| Compound | Case | Method | Remark | Result |
|---|---|---|---|---|
| tetragonal PbTiO3 | Pd atom occupying a Ti lattice site (PdTi) | DD-RSH-CAM | - | zero phonon line (hole capture at charge -3) 2.12 eV; relaxation energy (hole capture at charge -3) 1.26 eV; mean phonon energy (hole capture at charge -3) 46 meV; classical barrier to nonradiative capture (hole capture at charge -3) 0.15 eV; emission peak if radiative (hole capture at charge -3) 0.86 eV; emission width at 300 K (hole capture at charge -3) 0.67 eV |
| amorphous phase of In-Ga-Zn-O with 2:1:1 cation stoichiometry | O atom (bonded to 3 In and 1 Zn; 3.45 Å from the defect) at an O vacancy (charge 0; the missing O was bonded to 3 In and 1 Zn; nearest metals Zn at 1.5 Å, In at 2.1 Å, In at 2.1 Å, In at 2.6 Å and In at 3.5 Å) | r2SCAN | not checked against measurements; a learned potential made the glass; it may ionize in a larger cell; with the core hole its sign may differ | initial-state O 1s binding-energy shift (relative to its element's mean in the defect-free film) 0.12 eV; initial-state O 1s binding-energy shift (relative to the same atom without the defect) 0.01 eV |